Simulation summary

formula & symmetry & system & method & remark & heat of formation [eV atom⁻¹] & lab value \\
\hline
CaF2-type nickel disilicide & - & - & SevenNet-0 (machine-learned potential) & - & -0.4 & formation enthalpy = -20.7 kcal/mol, or -0.299 eV/atom (CaF2 type) \\
CaMg2Se3 & P-3m1 & - & LDA & doubtful: it includes the strain energy of another functional's geometry & -1.6 & - \\
AuAgPdSe & C2/m, monoclinic & 2 + 2 superlattice & SCAN+rVV10 & doubtful: it includes the strain energy of another functional's geometry & -0.1 & - \\
Nb4P2BN & P-3m1 & 1 + 1 superlattice & PET-OMat-S (machine-learned potential) & - & -0.8 & - \\
Cu₂ScLuSi₂ & P3̄m1, trigonal & 1 + 1 superlattice & GGA-PBEsol & - & -0.7 & - \\
BiSn₂Cu₄Sb & P6̄m2, hexagonal & 2 + 2 superlattice & GGA-PBEsol & - & 0.0 & - \\
AgNb & Cmme, orthorhombic & - & MACE-MPA-0 (machine-learned potential) & - & 0.0 & - \\
calcium disilicide & I4₁/amd, tetragonal & - & PET-OMat-S (machine-learned potential) & - & -0.4 & CaSi2 (R-3m): formation enthalpy = -151.04 kJ/mol \\